DFT results

r²SCAN run on GeSi [Imm2], biaxial ε∥ = -0.8%, (001) plane finished: mean atomic volume = 22 A^3/atom